Crystal; Symmetry; System; Theory; Result
Al1 In2 Sc5; I4/mmm; -; GGA-PBEsol; frequency of the lowest Γ-point optical mode (negative values denote imaginary frequencies) 113.2 cm^-1
Ba1 P1 Pd1; P-6m2; neutral Ba_{Pd}, 24-atom cell, from the pure elements; MACE-MPA-0 (machine-learned potential); E_f 2.51 eV